First-principles data

The band of the Si-O stretch of O bonded to Mg and Si (the higher in wavenumber of 2 such; one mode per cell) at the reacting site before the step Mg-O-H* + Hf(NMe2)4 → Mg-O-Hf(NMe2)3* + HNMe2 (earlier: MgCp2 binds at O-H and loses Cp as CpH, then H2O replaces the grafted group's Cp with OH, releasing CpH) on hydroxylated (101) face of α-cristobalite SiO<sub>2</sub> with 4.9 OH nm⁻² present as single silanols (1.6 nm² cell) was studied in rev-vdW-DF2 (remark: not checked against measurements; other bonds also changed, which the equation doesn't show), where its infrared intensity I<sub>⊥</sub> (per cell, field perpendicular to the surface plane) equals 210 km/mol.
The band of the torsion of OH bonded to Ga (one mode per cell) at the reacting site after the step O-HfCl3* + H2O → O-HfCl2(OH)* + HCl (earlier: HfCl4 binds at O-H and loses Cl as HCl) on a-InGaZnO<sub>4</sub> terminated by OH at an areal density of 6.9 nm⁻² (1.2 nm² cell) was studied in GGA-PBEsol (remark: not checked against measurements; one small patch, and a learned potential made the glass; other bonds also changed, which the equation doesn't show; the product may have lower forms), where its infrared intensity I<sub>⊥</sub> (per cell, field perpendicular to the surface plane) equals 18 km/mol.
The band of the Ti-Cl stretch of Cl bonded to Ti (one mode per cell) at the reacting site before the step TiCl3* → TiCl2* + Cl* (earlier: TiCl4 dissociates at its bond to Cl) on bare Rh(111) (1.0 nm² cell) was studied in r2SCAN+rVV10 (remark: not checked against measurements), where its infrared intensity I<sub>⊥</sub> (per cell, field perpendicular to the surface plane) equals 33 km/mol.
Within rev-vdW-DF2, the band of the torsion of CH3 bonded to three Mo (mixed with the rock of CH3 bonded to three Mo; one mode per cell) at the reacting site before the step Me* + H* → CH4 (earlier: CH4 dissociates at a bond to H) on bare molybdenum (110) substrate (1.1 nm² cell) (remark: not checked against measurements) is found to have an infrared intensity I<sub>⊥</sub> (per cell, field perpendicular to the surface plane) of 0.0 km/mol.